Within r2SCAN+rVV10, the etch step (*Ge)GeF3 + H2O(g) → *GeH + GeF3(OH)(g) (H2O breaking the last Ge-Ge back bond; once the site has reacted with 2 F2) on Ge(100)-2×1 with the dangling bond of every dimer atom saturated by one F (cell area 1.28 nm²) (remark: may include the relief of strain in an etched pit; other bonds change too) is found to have a length of the new Ge-H bond in the product of 1.52 Å.